We ran PBEsol (partly with r2SCAN force constants) + T-matrix and Boltzmann transport on Ti_Ga in monoclinic Ga2O3 (octahedrally coordinated Ga site, q = +1, defect density 1e20 cm⁻³, without phonon-carrier scattering, orientation-averaged) (remark: the same calculation in r2SCAN missed its lab check on dopants that give free carriers; the defect's scattering is probably a little low; the change in the bonds probably reaches beyond the atoms calculated; probably a little high, from the phonon mesh) and found that its drop in κ_lat at room temperature is 4.4 % and its Δ(1/κ) at room temperature is 2.7 m K/kW.